Relaxed structures from a DFT study of the etch step (*NH)(*O)SiF2 + H2O(g) → (*NH)SiF2(OH) + *OH (H2O breaking the Si-O back bond; once the site has reacted with 1 HF) on amorphous Si2N2O with 1.7 NH2, 3.4 OH and 3.4 NH per nm²

They can include metastable forms, forms that only their symmetry keeps from distorting, and reference structures, such as a clean host or a free molecule. Many lattices were held, and may come from another functional. Learned potentials proposed many of the starting structures, and made any amorphous part.

A slab (2 F, 24 H, 38 N, 17 O and 35 Si atoms), relaxed in r2SCAN+rVV10 with the first 43 atoms held:
116
Lattice="10.922 0 0 0.0679 10.7905 0 0 0 25" pbc="T T F"
H 0.708 9.594 6
H 10.115 7.177 6.79
N 0.896 10.101 6.853
H 7.609 5.787 6.981
H 4.85 7.588 7.139
H 3.106 3.447 7.18
H 0.412 4.178 7.151
H 6.426 8.573 7.28
H 3.903 5.499 7.486
H 7.761 3.693 7.649
O 9.733 1.228 7.785
H 4.053 0.94 7.923
N 7.094 8.241 7.956
Si 10.594 10.637 7.956
N 2.712 3.195 8.079
Si 4.576 6.609 8.206
Si 7.427 6.565 8.23
Si 10.137 7.73 8.165
N 9.49 9.339 8.226
N 7.232 0.273 8.261
Si 1.631 9.395 8.302
H 3.095 9.39 8.338
N 7.762 3.069 8.437
Si 1.142 3.917 8.402
H 6.286 0.528 8.525
Si 8.35 1.501 8.583
N 0.922 7.84 8.628
Si 3.59 1.934 8.909
Si 7.85 9.495 8.861
N 6.018 6.035 9.082
N 8.939 6.819 9.06
N 0.775 10.541 9.269
N 3.588 7.161 9.469
O 0.424 2.97 9.571
N 1.164 5.246 9.554
Si 1.85 6.815 9.665
O 4.874 2.335 9.835
O 2.588 1.441 10.069
Si 8.107 3.356 10.133
N 8.503 1.684 10.305
N 9.365 4.446 10.44
Si 9.002 6.091 10.548
Si 0.161 4.258 10.594
Si 1.466 0.428 10.612
N 7.659 9.664 10.609
Si 6.16 5.465 10.721
N 6.69 3.832 10.953
Si 3.834 7.165 11.19
Si 7.773 0.542 11.261
Si 5.57 2.569 11.285
O 10.329 6.614 11.299
O 2.447 10.012 11.275
N 7.509 6.335 11.357
N 2.102 7.239 11.35
O 4.791 5.877 11.492
N 0.452 1.022 11.904
N 6.272 1.115 11.967
Si 1.808 8.756 12.08
N 0.142 9.088 12.122
O 4.399 8.347 12.16
O 4.577 3.367 12.266
N 0.397 4.007 12.337
Si 7.961 9.213 12.31
N 8.809 10.726 12.536
Si 10.415 7.618 12.584
Si 10.474 10.603 12.704
Si 0.842 2.414 12.87
Si 7.958 6.433 13.002
N 8.813 7.92 12.984
N 2.454 2.263 13.344
Si 5.912 0.181 13.441
N 6.626 9.338 13.391
Si 3.717 3.364 13.606
Si 10.653 5.032 13.71
N 8.9 5.16 13.688
N 0.338 6.685 13.726
N 2.327 8.61 13.727
Si 3.99 8.976 13.668
N 4.292 10.687 13.719
O 3.347 4.849 14.15
N 6.818 6.481 14.25
O 10.914 2.14 14.26
O 10.704 10.469 14.348
Si 3.254 1.137 14.413
O 6.616 0.972 14.699
Si 6.455 8.13 14.698
N 4.405 2.396 14.847
O 6.776 3.693 14.76
Si 1.401 7.576 14.766
Si 7.629 5.068 14.938
N 4.802 8.296 14.999
Si 0.349 0.89 15.243
N 0.318 4.525 15.232
Si 6.043 2.358 15.346
H 10.948 9.13 15.427
N 2.026 0.646 15.499
H 0.061 3.628 15.606
H 4.295 7.63 15.566
Si 3.21 5.213 15.72
H 8.259 8.81 15.819
H 0.156 5.236 15.935
N 2.37 6.663 15.857
O 0.528 8.423 15.868
O 7.357 8.531 16.01
H 2.3 10.691 16.158
F 4.682 5.421 16.309
N 8.084 5.235 16.548
O 10.533 1.014 16.679
H 9.572 1.075 16.672
F 2.671 4.079 16.68
H 2.197 6.979 16.806
N 6.386 2.281 17.018
H 8.222 6.138 16.974
H 8.008 4.476 17.206
H 6.239 1.387 17.467
H 5.989 3.013 17.595
